crystal  space group  case  functional  remark  result  measured
SnMgSe2  P63mc, no. 186  -  r2SCAN+rVV10  -  formation energy -0.8 eV/atom  -
Mg2NiGa3  Pmm2, no. 25  on the lattice of Mg2PdGa3  PBEsol+DMFT  -  long-time d-shell moment in the paramagnet (maximum over sites) 0.075 μB; largest unscreened (instantaneous) d-shell local moment 0.944 μB; effective mass enhancement 1.147  -
MgZn3Se3Te  P3m1, no. 156  -  DFT (PBEsol)  without LO-TO splitting  highest Γ-point phonon frequency 302 1/cm  -
HfZrCu  P4/nmm, no. 129  -  revTPSS  -  computed band gap 0.0 eV  -
ZrW2S5Se  Cm, no. 8  -  r2SCAN meta-GGA  doubtful: it includes the strain energy of another functional's geometry  formation energy -1.0 eV/atom  -
Zr3N2  R-3m, no. 166  at 4.5 GPa  vdW-DF-cx  doubtful: the average over energy may be far from the value at the Fermi level itself, and can even change the other way  DOS within ~0.2 eV of E_F 0.508 states/eV per atom  -
Sc2AsO2  I4/mmm  -  WC  -  computed band gap 0.0 eV  -
TaRhNiMn  I-4m2, no. 119  -  DFT (PBEsol)  -  cell length a 3.733 angstrom; c 7.557 angstrom; crystallographic density D_x 12.54 g/cc; mean nearest-neighbour distance 2.640 angstrom  -
hexagonal close-packed rhodium  -  at 8 GPa  DFT (PBEsol)  -  electrical resistivity at 300 K 7 μΩ cm  Rh (fcc, Fm-3m) at ambient pressure: resistivity = 4.7 μΩ cm (293 K)
CuF3  C2/m  -1.6% biaxial strain in the (001) plane  r2SCAN+D3(BJ)  -  cell length a 4.917 angstrom; b-axis length 8.505 angstrom; c 4.779 angstrom; crystallographic density D_x 4.258 g/cc; mean nearest-neighbour distance 1.888 angstrom; shortest Cu–X distance (X in the first shell) 1.887 angstrom  -
TiSnPtSe6  P3m1, no. 156  +3.6% biaxial strain in the (0001) plane  r2SCAN+D3(BJ)  -  cell length a 3.838 angstrom; c 16.88 angstrom; crystallographic density D_x 6.443 g/cc; mean nearest-neighbour distance 2.623 angstrom; shortest Sn–X distance (X in the first shell) 2.714 angstrom; distance from Sn to its farthest first-shell neighbor 2.719 angstrom  -
Tl2PdCl3Br  Amm2, no. 38  +1.6% uniaxial strain along [001], other dimensions held  DFT (PBEsol)  -  minimum optical phonon frequency ω_min at the Γ point (imaginary modes negative) 31.28 1/cm; average high-frequency dielectric constant 4.226; directionally averaged long-wavelength refractive index 2.056  -